DFT results

An O atom (bonded to 2 In and 1 Zn; 3.20 Å from the defect) at interstitial H (charge -1; as a hydroxyl; nearest metals Ga at 2.3 Å, Zn at 2.4 Å, In at 2.6 Å, Zn at 2.9 Å and In at 3.0 Å) in amorphous InGaZnO4 of low density (4.75 g/cm³) was studied in r2SCAN (remark: such values missed their lab check; a learned potential made the glass; metals trap two of the electrons, and in HSE06 such forms are almost never as stable as charge +1), where its quadrupole coupling C_Q of ¹⁷O equals 5.36 MHz and its field-gradient asymmetry η equals 0.51.